trigonal SrNiCoF<sub>6</sub> (P-31c)
functional: HSE
computed least direct gap: 5.20 eV

monoclinic Zn<sub>5</sub>In (C2/m)
functional: r²SCAN
nearest neighbours (Zn–Zn): 2.56 Å
nearest neighbours (In–In): 2.72 Å